When an In atom (bonded to 5 O; 3.74 Å from the defect) at an O vacancy holding two H (charge +2; as one H on metal and a hydroxyl; the missing O was bonded to 2 In, 1 Ga and 1 Zn; nearest metals Zn at 2.0 Å, Ga at 2.1 Å, In at 2.6 Å, In at 2.7 Å and Ga at 3.3 Å) in low-density non-crystalline InGaZnO4 (mass density 4.75 g/cm³) is calculated with r²SCAN (remark: not checked against measurements; a learned potential made the glass; without the cell's charged background, about 0.2 eV higher per unit of positive charge; with the core hole its sign may differ), the In 1s binding energy shift without final-state effects, relative to the In average in the defect-free film is 0.25 eV and the initial-state chemical shift of the In 1s XPS binding energy from the same atom's defect-free value is 0.09 eV.